Computed values

Task: estimate the r²SCAN result for tetragonal MgPd in #123.
Answer: calculated band gap 0.00 eV

Task: estimate the r²SCAN result for orthorhombic Ag$_{2}$Al$_{4}$AsPS$_{4}$ in #26.
Answer: calculated band gap 2.18 eV

In experiments on BeS (F-43m), the band gap is 5.5 eV.
Q: What does HSE give for monoclinic beryllium sulfide in #9?
A: The calculated band gap is 3.37 eV.

Task: estimate the HSE result for monoclinic SrSb(HTeO$_{6}$)(OH)F in #14.
Answer: calculated band gap 4.29 eV

Q: What does G0W0 with spin-orbit coupling give for rhombohedral Sr$_{3}$Zn$_{2}$As$_{2}$S$_{2}$ in #166?
A: The calculated band gap is 1.55 eV.

Task: estimate the HSE result for triclinic NaGdGe$_{28}$Te$_{6}$Se$_{24}$ in #1.
Answer: calculated band gap 0.96 eV

Q: What does HSE give for orthorhombic Na$_{2}$AgAs in #67?
A: The calculated band gap is 1.04 eV.

Q: What does DD-r²SCANH with spin-orbit coupling give for K2NaY2(AsO4)3 in I41/acd?
A: The calculated band gap is 7.43 eV.

Q: What does HSE give for tetragonal CuAlSiSe$_{4}$ in #82?
A: The calculated band gap is 3.09 eV.

Q: What does r²SCAN give for rhombohedral Ta$_{3}$Sn$_{2}$C$_{2}$ in #166?
A: The calculated band gap is 0.00 eV.

Q: What does HSE give for orthorhombic NaLiCaBr$_{4}$ in #62?
A: The calculated band gap is 5.81 eV.

Q: What does HSE give for tetragonal LiCu$_{4}$Mg$_{9}$BeAl$_{5}$Te$_{20}$ in #82?
A: The calculated band gap is 2.58 eV.

Measurements on SnO2 (phase not stated) find a band gap of 3.6 eV (bulk, approximate).
Q: What does HSE give for orthorhombic tin dioxide in #60?
A: The calculated band gap is 3.15 eV.

Q: What does HSE give for trigonal TiSi(P$_{2}$O$_{7}$)$_{2}$ in #147?
A: The calculated band gap is 5.07 eV.

Task: estimate the HSE result for Ge2Nb2O7 in P21.
Answer: calculated band gap 2.70 eV

Q: What does HSE give for tetragonal Li$_{8}$Zn$_{4}$GaGe$_{2}$VS$_{16}$ in #111?
A: The calculated band gap is 2.72 eV.

Q: What does r²SCAN+rVV10 give for NdTa2O6F in Imma (remark: 4f levels left out)?
A: The calculated band gap is 3.70 eV.

Task: estimate the HSE result for cubic HfNb$_{2}$O$_{7}$ in #205.
Answer: calculated band gap 5.32 eV

Q: What does HSE give for Ba7Sr6Cd(O2)14 in P-1?
A: The calculated band gap is 4.50 eV.

Task: estimate the HSE result for tetragonal Sr$_{23}$Si$_{8}$XeO$_{40}$ in #75.
Answer: calculated band gap 3.41 eV

Experimentally, ZnGeN2 (Pna21) has a band gap of 3.3 eV (approximate value).
Task: estimate the HSE result for orthorhombic zinc germanium nitride in #33.
Answer: calculated band gap 3.28 eV

Task: estimate the r²SCAN result for BaPbAl4O2(BO3)4 in R-3.
Answer: calculated band gap 5.00 eV

Measurements on PdSe (P42/m) find a band gap of 0.2 eV (thermal gap).
Task: estimate the HSE result for tetragonal palladium(II) selenide in #84.
Answer: calculated band gap 0.33 eV

Task: estimate the r²SCAN result for trigonal KSc$_{8}$Se$_{6}$S$_{6}$ in #164.
Answer: calculated band gap 0.00 eV

Task: estimate the HSE result for triclinic Al$_{2}$Ge$_{5}$O$_{13}$ in #2.
Answer: calculated band gap 4.32 eV

Task: estimate the HSE result for orthorhombic LaNb$_{7}$S$_{16}$ in #51.
Answer: calculated band gap 0.00 eV

Task: estimate the GW (G0W0 from r²SCAN) result for hexagonal Rb$_{5}$AgP$_{2}$ in #194 (start: r²SCAN).
Answer: calculated band gap 1.05 eV

Task: estimate the r²SCAN result for cubic Lu$_{6}$ThZr$_{20}$C$_{26}$ in #225.
Answer: calculated band gap 0.00 eV

Q: What does r²SCAN give for tetragonal Ba$_{3}$Ho$_{2}$O$_{5}$Cl$_{2}$ in #139 (remark: 4f levels left out)?
A: The calculated band gap is 4.17 eV.

Task: estimate the GGA-PBEsol result for cubic Ti$_{6}$NiPd in #200.
Answer: calculated band gap 0.00 eV

Task: estimate the HSE result for Ce2 Ge4 O16 Pb1 Th1 in C222.
Answer: calculated band gap 3.17 eV

Task: estimate the r²SCAN result for Fe7Pd6 in Pbam.
Answer: calculated band gap 0.00 eV